MnTlNaI$_6$ (P312, No. 149) by HSE06 => computed band gap 0.23 eV
InPd$_3$Hf$_2$ (Cmmm, No. 65) by r²SCAN => nearest neighbours (Hf–Pd) 2.74 Å, nearest neighbours (Pd–In) 2.85 Å